Q: What does DFT-r2SCAN give for an O atom (neighbours In at 2.05 Å (which has 5 O), In at 2.05 Å (4 O), In at 2.19 Å (6 O); 3.08 Å from the defect) at an O vacancy holding one H (charge 0; as H on metal; the missing O was bonded to 2 In and 1 Zn; nearest metals In at 1.9 Å, In at 2.3 Å, Zn at 2.4 Å, In at 3.2 Å and Zn at 3.3 Å) in reduced-density amorphous InGaZnO4 (ρ = 5.53 g cm⁻³) (remark: not checked against measurements; a learned potential made the glass; this form is never the stable one in HSE06)?
A: The isotropic component of the ¹⁷O hyperfine tensor is -34.9 MHz, the oxygen-17 principal hyperfine parameter A of smallest magnitude is -18.5 MHz, the ¹⁷O hyperfine principal value (intermediate in magnitude) is -19.6 MHz and the oxygen-17 principal hyperfine parameter A of largest magnitude is -66.6 MHz.